Calculated properties

Task: estimate the GGA-PBEsol result for Cl diffusion along the Σ3 (111)[1-10] symmetric tilt grain boundary in fcc Rh (remark: the same calculation in r2SCAN missed its lab check).
Answer: E_a along [1-10], with any defect formation energy included 2.63 eV, E_a along [11-2], with any defect formation energy included 2.63 eV, minimum activation energy over directions, referenced to bulk diffusion -0.55 eV and lowest grain-boundary diffusion activation energy relative to bulk, including the segregation energy -0.64 eV

Q: What does RPBE give for Si diffusion along the bcc-Mo Σ13 (431)[-111] symmetrical tilt grain boundary (remark: the same calculation in r2SCAN missed its lab check)?
A: The E_a along [-111], with any defect formation energy included is 1.64 eV, the E_a along [2-57], with any defect formation energy included is 2.79 eV, the minimum activation energy over directions, referenced to bulk diffusion is -2.15 eV and the lowest grain-boundary diffusion activation energy relative to bulk, including the segregation energy is -2.85 eV.